Calculated properties

PtMn3B2 in Fmm2 by r2SCAN+rVV10 => density of electronic states g(E) within roughly 0.2 eV on either side of the Fermi level 0.577 states/eV per atom, spin polarization ratio near the Fermi energy -27.75 %, largest on-site spin moment 3.175 μ_B
Rb2In2PbSn in P4mm, +3.6% shear strain between [001] and [110] by DFT-PBEsol (remark: doubtful) => density of electronic states g(E) within roughly 0.2 eV on either side of the Fermi level 0.194 states/eV per atom
Ag2CuZn in P4mm, No. 99 by r2SCAN+rVV10 => density of electronic states g(E) within roughly 0.2 eV on either side of the Fermi level 0.262 states/eV per atom, mean carrier speed at the Fermi energy 11.81 10⁵ m/s, Hill shear modulus 33.75 GPa, VRH-averaged elastic modulus E 92.84 GPa, C11 158.8 GPa, C12 97.54 GPa
CoNiCu in P4mm, No. 99 by AM05 => density of electronic states g(E) within roughly 0.2 eV on either side of the Fermi level 1.135 states/eV per atom, spin polarization ratio near the Fermi energy -66.24 %, largest on-site spin moment 1.671 μ_B
SrRuPb2O6 in R-3, No. 148 by OFR2 => density of electronic states g(E) within roughly 0.2 eV on either side of the Fermi level 0.291 states/eV per atom, spin polarization ratio near the Fermi energy 50.17 %, largest on-site spin moment 1.307 μ_B
Ag2CuAl3 in P3m1, No. 156 by rMS-RPBEl => density of electronic states g(E) within roughly 0.2 eV on either side of the Fermi level 0.289 states/eV per atom
ScCuZn2 in Fm-3m, No. 225 by DFT-PBEsol => density of electronic states g(E) within roughly 0.2 eV on either side of the Fermi level 0.370 states/eV per atom, mean carrier speed at the Fermi energy 5.588 10⁵ m/s, free-carrier plasma energy averaged over all directions 4.731 eV, (ρλ)_avg over directions 13.52 10⁻¹⁶ Ω m²
vulcanite copper(II) telluride by HSE06+D3(BJ) (remark: doubtful) => density of electronic states g(E) within roughly 0.2 eV on either side of the Fermi level 0.283 states/eV per atom
HfTi2Ru in P4/mmm, No. 123 by DFT-PBEsol => density of electronic states g(E) within roughly 0.2 eV on either side of the Fermi level 1.036 states/eV per atom, mean carrier speed at the Fermi energy 3.187 10⁵ m/s, Hill shear modulus 74.80 GPa, VRH-averaged elastic modulus E 192.7 GPa, C11 299.7 GPa, C12 84.28 GPa
Pd2Te in P63/mmc by SOGGA => density of electronic states g(E) within roughly 0.2 eV on either side of the Fermi level 0.559 states/eV per atom
W in Pm-3n, +1.5% biaxial strain in the (001) plane, other dimensions held by DFT-r2SCAN => density of electronic states g(E) within roughly 0.2 eV on either side of the Fermi level 0.297 states/eV per atom, elastic strain energy 17.18 meV/atom, half-trace of the in-plane stress tensor (compression negative) 10.91 GPa
AgAl in Pm by DFT-HSE06 => density of electronic states g(E) within roughly 0.2 eV on either side of the Fermi level 0.206 states/eV per atom